hybrid DFT (HSE06) predicts that LaPrAg2O5 (Cm) has a largest on-site spin moment of 1.848 Bohr magnetons.

DFT (r2SCAN) gives TiRu2RhAl2 (P4mm) a V/N of 13.7 Å³ per atom.

DFT (r2SCAN) predicts that a neutral Te-on-Pb antisite (next to 1 Se and 5 Te) in Pb4Cd3SeTe6 (P-1) (28-atom cell, from the pure elements) has a defect formation enthalpy ΔHf of 1.54 eV.

PET-OMat-S (machine-learned potential) gives a Hg substitutional on Al (HgAl) (site 2 of 3) in Ti2Cu3Al3 (Pmmm) (1 of 12 replaced) an energy of substitution of 1.24 eV.

DFT (r2SCAN) gives a Co substitutional on Ni (CoNi) in MgNi2O4 (Cmcm) (1 of 12 replaced) a unit cell dimension a of 2.860 Å, a b lattice parameter of 9.297 Å, a length of lattice vector c of 9.289 Å, a mean dopant–neighbour distance over the 6 closest atoms of 1.898 Å and a relative variation of the volume per atom of 0.126 %.

DFT (r2SCAN) predicts that MnFeB3(001) (Cmcm) (8.8-Å-thick slab) has an E_surf of 2.58 J m-2.

DFT (PBEsol) predicts that HfTi2NbN4 (Cmmm) has an electronic DOS in a window of about ±0.4 eV centered on the Fermi energy of 0.407 states/eV per atom.

WC predicts that LaY5AsP5 (P1) has an electronic DOS in a window of about ±0.4 eV centered on the Fermi energy of 0.137 states/eV per atom.

DFT (r2SCAN) predicts that CaFeCoC2(100) (I-4m2) (8.5-Å-thick slab) has a WF of 4.19 eV.

DD-RSH-CAM gives Sc2Zn3O6 (R3m) a theoretical maximum bandgap in the neighbourhood of the Fermi energy of 5.276 eV and a theoretical electronic gap between occupied and empty levels of 5.276 eV.

hybrid DFT (HSE06) gives a Mn substitutional on vanadium (Mn_V) in Nb2VW (P4/mmm) (1 of 8 replaced) (remark: not the ground state; doubtful) an energy of substitution of 1.22 eV.

DFT (r2SCAN) predicts that Ca2Pd3AgSb4 (C222) has an electronic DOS in a window of about ±0.4 eV centered on the Fermi energy of 0.373 states/eV per atom.